Calculations on Cd2STe (I41/amd) with r2SCAN yield a theoretical band gap of 0.00 eV.